methyl-functionalized amorphous SiO₂ (model of SiOCH) with 2.8 Si-CH₃/nm² and 1.4 OH/nm², SnCl4 adsorbed, in-plane cell area 1.45 nm² | transition-state theory on optB88-vdW//r2SCAN+rVV10 (remark: not checked against measurements; one patch of a glass that a learned potential made; the slab may have a lower form) | Arrhenius parameter Ea of molecular desorption at 250 °C 0.54 eV | log10 of the rate constant for non-dissociative desorption in s⁻¹ at 150 °C 10.3 | log10 of the rate constant for non-dissociative desorption in s⁻¹ at 250 °C 11.6 | log10 of the rate constant for non-dissociative desorption in s⁻¹ at 350 °C 12.4 | log10 of the rate constant for non-dissociative desorption in s⁻¹ at 450 °C 13.0